Computed values

Q: What does r2SCAN give for Nb<sub>4</sub>As<sub>3</sub>P in C2, no. 5 ((010) in-plane biaxial strain of +1.6%)?
A: The calculated E<sub>gap</sub> is 0.00 eV.

Task: estimate the PBE result for CuAu-ordered Ga<sub>2</sub>PAs in P-4m2, no. 115.
Answer: enthalpy of formation -0.38 eV/atom

Task: estimate the MACE-MPA-0 (machine-learned potential) result for SnGeTe<sub>2</sub> in Cm, no. 8 (remark: without LO-TO splitting).
Answer: highest optical phonon frequency at Γ 152 cm⁻¹

Task: estimate the PBE result for NiCoC2O6 in R-3 ((10-10) biaxial strain, ε = +1.6%).
Answer: volume per atom 9.6 Å3/atom